Task: estimate the DFT (LDA) result for LiCoOSe (space group R3m).
Answer: CBM effective mass 1.87 m0

Q: What does DFT-r2SCAN give for Ca₂ScNbO₆ (space group P4/mmm) (constrained to the Sr₂ScNbO₆ lattice) (remark: doubtful)?
A: The CBM effective mass is 0.46 m0.